Simulation summary

SnGe4Te5(010) surface in Cm, thickness t = 4.2 Å by PBEsol → electron affinity 4.05 eV
In2O3 in R-3, (11-20) surface, 11.1 Å film by LDA → electron affinity 6.02 eV; vs measured: In2O3 (Ia-3): electron affinity = 4.5 eV
α-V2O5(100) surface, thickness t = 8.8 Å by HISS → electron affinity 5.18 eV; vs measured: V2O5 (Pmmn): electron affinity = 6.46 eV
BaCaO2(010) surface in Pnma, thickness t = 3.7 Å by PBEsol → electron affinity 0.99 eV
Cs2LiCrBr6(11-20) surface in P-3m1, thickness t = 11.2 Å by HSE06 → electron affinity 4.32 eV
Al2GeO5(001) surface in Cmcm, thickness t = 14.2 Å by HSE06 → electron affinity 3.88 eV
Na2HfI6 in R-3, ultrathin sheet, layer count 2 by HSE06+D3 → electron affinity 3.78 eV
GaBiTe2(10-10) surface in R-3m, thickness t = 7.6 Å by LDA → electron affinity 4.46 eV